- Ge3As4 (space group P63/m): DFT (PBE) density of states within about 0.4 eV of the Fermi energy 0.278 states/eV per atom
- alpha-WO3 (space group P4/ncc): DFT (PBE) total-energy difference E − E_P4/nmm -0.050 meV atom⁻¹
- CdMnTe2 (space group Cm), -0.75% biaxial strain in the (001) plane: DFT (PBEsol) (remark: doubtful) harmonic mean of the directional hole effective masses 0.331 m0
- ScBN2 (space group C2/m), (001) in-plane biaxial strain of -2.4%: DFT (LDA) computed band gap Eg 0.00 eV
- ordered Sn0.2Si0.8C (space group P3m1), (11-20) in-plane biaxial strain of +1.5%: SCAN computed band gap Eg 0.78 eV
- ilmenite-type MnNiO3: DFT (PBEsol) magnetization M 0.20 μ_B/atom; vs experiment: saturation moment per atom = 0.14 μB (ilmenite, approximate, per formula unit)
- cobalt germanide Co3Ge2 (space group P-6m2), +1.5% uniaxial strain parallel to [0001]: optB88-vdW magnetization M 0.36 μ_B/atom
- titanium cobalt nickel silicide Ti2CoNiSi2 (space group Amm2): MACE-MPA-0 (machine-learned potential) isotropic shear modulus μ (Hill approximation) 82.23 GPa, E_VRH 214.3 GPa